Simulation summary

CCSD(T) with measured sublimation enthalpies predicts that the reaction Rh(EtCp)(cod)(g) + 9/2 CH3OH(g) → Rh(s) + 15/2 C2H4(g) + 9/2 HCHO(g) (cod: 1,5-cyclooctadiene) has a reaction enthalpy at 298 K of 6.86 eV.